Calculated properties

monoclinic C5H11MnNO6 (Cc) by r2SCAN+U+rVV10 shifted to the HSE06 gap -> long-wavelength index of refraction 1.56, electronic dielectric constant 2.43, refractive index n (λ = 589 nm) 1.57, double refraction at long wavelengths 0.051, Δn(589 nm) 0.053, Abbe number V_d 56
monoclinic F5 H1 Mn1 (C2/c) by r2SCAN+U+rVV10 shifted to the HSE06 gap -> long-wavelength index of refraction 1.66, electronic dielectric constant 2.77, refractive index n (λ = 589 nm) 1.70, double refraction at long wavelengths 0.182, Δn(589 nm) 0.200, Abbe number V_d 25
monoclinic Ca3 F8 K2 (C2/m) by r2SCAN shifted to the HSE06 gap -> long-wavelength index of refraction 1.37, electronic dielectric constant 1.87, refractive index n (λ = 589 nm) 1.37, double refraction at long wavelengths 0.016, Δn(589 nm) 0.016, Abbe number V_d 97
monoclinic ordered K0.5Na1.5CuP (Pm) by r2SCAN shifted to the HSE06 gap -> long-wavelength index of refraction 2.69, electronic dielectric constant 7.25, refractive index n (λ = 589 nm) 3.77, double refraction at long wavelengths 0.694, Δn(589 nm) 2.443, threshold energy for direct absorption of 1 per micrometer 1.83 eV
trigonal K3 Np2 O9 Pa1 (P-3m1) by r2SCAN shifted to the HSE06 gap -> long-wavelength index of refraction 2.02, electronic dielectric constant 4.09, refractive index n (λ = 589 nm) 2.08, double refraction at long wavelengths 0.018, Δn(589 nm) 0.023, Abbe number V_d 21
tetragonal Bi1 Mn1 Rb1 (P4/nmm) by r2SCAN+rVV10 shifted to the HSE06 gap -> long-wavelength index of refraction 3.01, electronic dielectric constant 9.09, refractive index n (λ = 589 nm) 3.84, double refraction at long wavelengths 0.263, Δn(589 nm) 0.486, threshold energy for direct absorption of 1 per micrometer 1.18 eV
orthorhombic As2 K2 Pt1 (Cmcm) by r2SCAN+rVV10 shifted to the HSE06 gap -> long-wavelength index of refraction 3.05, electronic dielectric constant 9.32, refractive index n (λ = 589 nm) 4.08, double refraction at long wavelengths 0.469, Δn(589 nm) 1.002, threshold energy for direct absorption of 1 per micrometer 1.46 eV
monoclinic C12H10N2S2 (P21) by r2SCAN+rVV10 shifted to the HSE06 gap -> long-wavelength index of refraction 1.87, electronic dielectric constant 3.48, refractive index n (λ = 589 nm) 1.94, double refraction at long wavelengths 0.126, Δn(589 nm) 0.166, Abbe number V_d 15
orthorhombic Br2 Cl2 Pt1 (Cmmm) by r2SCAN+rVV10 shifted to the HSE06 gap -> long-wavelength index of refraction 2.73, electronic dielectric constant 7.47, refractive index n (λ = 589 nm) 3.76, double refraction at long wavelengths 0.383, Δn(589 nm) 1.075, threshold energy for direct absorption of 1 per micrometer 1.93 eV [experiment: Br2 Cl2 Pt1 (phase not stated): refractive index 2.07 (at 589 nm)]
monoclinic Cu1 Fe1 O12 V4 (C2) by r2SCAN+U shifted to the HSE06 gap -> long-wavelength index of refraction 2.58, electronic dielectric constant 6.66, refractive index n (λ = 589 nm) 2.51, double refraction at long wavelengths 0.335, Δn(589 nm) 1.029, threshold energy for direct absorption of 1 per micrometer 1.14 eV
orthorhombic Fr2 Mn1 Se2 (Ibam) by r2SCAN+rVV10 shifted to the HSE06 gap -> long-wavelength index of refraction 2.11, electronic dielectric constant 4.44, refractive index n (λ = 589 nm) 2.22, double refraction at long wavelengths 0.103, Δn(589 nm) 0.131, Abbe number V_d 11
monoclinic Cl8 Cs1 Tl2 W1 (P2/m) by r2SCAN+U+rVV10 shifted to the HSE06 gap -> long-wavelength index of refraction 2.21, electronic dielectric constant 4.89, refractive index n (λ = 589 nm) 2.04, double refraction at long wavelengths 0.395, Δn(589 nm) 0.175, threshold energy for direct absorption of 1 per micrometer 1.31 eV
rhombohedral C2 Co1 Li1 O6 (R-3) by r2SCAN+U shifted to the HSE06 gap -> long-wavelength index of refraction 1.98, electronic dielectric constant 3.90, refractive index n (λ = 589 nm) 2.05, double refraction at long wavelengths 0.350, Δn(589 nm) 0.393, Abbe number V_d 18
triclinic F6 H1 K2 Tl1 (P-1) by r2SCAN shifted to the HSE06 gap -> long-wavelength index of refraction 1.50, electronic dielectric constant 2.26, refractive index n (λ = 589 nm) 1.52, double refraction at long wavelengths 0.069, Δn(589 nm) 0.074, Abbe number V_d 46
triclinic F1 Fr1 H1 O3 P1 (P-1) by r2SCAN shifted to the HSE06 gap -> long-wavelength index of refraction 1.53, electronic dielectric constant 2.35, refractive index n (λ = 589 nm) 1.54, double refraction at long wavelengths 0.073, Δn(589 nm) 0.075, Abbe number V_d 80
SrLaMnFeO6 (Cm) by r2SCAN+U shifted to the HSE06 gap -> long-wavelength index of refraction 2.44, electronic dielectric constant 5.95, refractive index n (λ = 589 nm) 2.64, double refraction at long wavelengths 0.023, Δn(589 nm) 0.029, threshold energy for direct absorption of 1 per micrometer 3.19 eV
tetragonal Co1 F3 (I4/mcm) by r2SCAN+U shifted to the HSE06 gap -> long-wavelength index of refraction 1.62, electronic dielectric constant 2.64, refractive index n (λ = 589 nm) 1.67, double refraction at long wavelengths 0.048, Δn(589 nm) 0.054, Abbe number V_d 20 [experiment: Co1 F3 (R-3c): refractive index 1.726 (at 589 nm, along c)]
Cs2ZrCl6 (Fm-3m) by r2SCAN+rVV10 shifted to the HSE06 gap -> long-wavelength index of refraction 1.78, electronic dielectric constant 3.18, refractive index n (λ = 589 nm) 1.82, Abbe number V_d 30, threshold energy for direct absorption of 1 per micrometer 5.09 eV, calculated optical absorption onset relative to E_g 0.14 eV
orthorhombic S2 Sr1 Zn1 (Pnma) by r2SCAN shifted to the HSE06 gap -> long-wavelength index of refraction 2.17, electronic dielectric constant 4.72, refractive index n (λ = 589 nm) 2.25, double refraction at long wavelengths 0.023, Δn(589 nm) 0.028, Abbe number V_d 20
monoclinic C1 K1 N5 O2 (P21/c) by r2SCAN shifted to the HSE06 gap -> long-wavelength index of refraction 1.69, electronic dielectric constant 2.87, refractive index n (λ = 589 nm) 1.74, double refraction at long wavelengths 0.436, Δn(589 nm) 0.494, Abbe number V_d 21
Rb2HgF8 (C2/m) by r2SCAN shifted to the HSE06 gap -> long-wavelength index of refraction 1.67, electronic dielectric constant 2.78, refractive index n (λ = 589 nm) 1.76, double refraction at long wavelengths 0.110, Δn(589 nm) 0.148, threshold energy for direct absorption of 1 per micrometer 2.68 eV
rhombohedral H4 La2 Se1 (R-3m) by r2SCAN shifted to the HSE06 gap -> long-wavelength index of refraction 2.48, electronic dielectric constant 6.15, refractive index n (λ = 589 nm) 2.64, double refraction at long wavelengths 0.049, Δn(589 nm) 0.060, Abbe number V_d 12
rhombohedral F3 Li1 V1 (R3c) by r2SCAN+U shifted to the HSE06 gap -> long-wavelength index of refraction 1.50, electronic dielectric constant 2.26, refractive index n (λ = 589 nm) 1.52, double refraction at long wavelengths 0.006, Δn(589 nm) 0.007, Abbe number V_d 58
tetragonal Be1 Cs3 F5 (I4/mcm) by r2SCAN shifted to the HSE06 gap -> long-wavelength index of refraction 1.50, electronic dielectric constant 2.26, refractive index n (λ = 589 nm) 1.51, double refraction at long wavelengths 0.000, Δn(589 nm) 0.000, Abbe number V_d 87
tetragonal Ag1 S2 Tm1 (I41md) by r2SCAN shifted to the HSE06 gap -> long-wavelength index of refraction 2.55, electronic dielectric constant 6.53, refractive index n (λ = 589 nm) 2.72, double refraction at long wavelengths 0.093, Δn(589 nm) 0.120, threshold energy for direct absorption of 1 per micrometer 3.29 eV
orthorhombic Ni1 O2 Ra1 (Cmcm) by r2SCAN+U shifted to the HSE06 gap -> long-wavelength index of refraction 2.12, electronic dielectric constant 4.51, refractive index n (λ = 589 nm) 2.22, double refraction at long wavelengths 0.189, Δn(589 nm) 0.271, threshold energy for direct absorption of 1 per micrometer 2.70 eV
Hf2Pd2GaBi (I-42d) by r2SCAN shifted to the HSE06 gap -> long-wavelength index of refraction 4.43, electronic dielectric constant 19.6, refractive index n (λ = 589 nm) 5.12, double refraction at long wavelengths 0.025, Δn(589 nm) 0.420, threshold energy for direct absorption of 1 per micrometer 1.11 eV
monoclinic H1 Lu1 O2 (P21/m) by r2SCAN shifted to the HSE06 gap -> long-wavelength index of refraction 1.87, electronic dielectric constant 3.49, refractive index n (λ = 589 nm) 1.89, double refraction at long wavelengths 0.045, Δn(589 nm) 0.048, Abbe number V_d 55
rhombohedral Cd1 Cu2 S8 Sn3 (R-3m) by r2SCAN shifted to the HSE06 gap -> long-wavelength index of refraction 2.72, electronic dielectric constant 7.38, refractive index n (λ = 589 nm) 3.22, double refraction at long wavelengths 0.297, Δn(589 nm) 0.611, threshold energy for direct absorption of 1 per micrometer 1.76 eV
GdMoO4 (I41/amd) by r2SCAN+U shifted to the HSE06 gap -> long-wavelength index of refraction 2.10, electronic dielectric constant 4.40, refractive index n (λ = 589 nm) 2.18, double refraction at long wavelengths 0.178, Δn(589 nm) 0.179, threshold energy for direct absorption of 1 per micrometer 2.84 eV
monoclinic Cl5 F1 Rb2 U1 (Cm) by r2SCAN+U shifted to the HSE06 gap -> long-wavelength index of refraction 1.63, electronic dielectric constant 2.66, refractive index n (λ = 589 nm) 1.65, double refraction at long wavelengths 0.024, Δn(589 nm) 0.026, Abbe number V_d 39
orthorhombic Be1 S2 Zn1 (Pmc21) by r2SCAN shifted to the HSE06 gap -> long-wavelength index of refraction 2.26, electronic dielectric constant 5.11, refractive index n (λ = 589 nm) 2.33, double refraction at long wavelengths 0.035, Δn(589 nm) 0.039, Abbe number V_d 27